First-principles data

DFT-PBEsol gives Pb2 Se1 Te1 (P4/mmm) (remark: doubtful: the cell and its end members may not have kept one structure) a formation energy referenced to the Fm-3m phases of PbSe and PbTe of 32.80 meV per atom.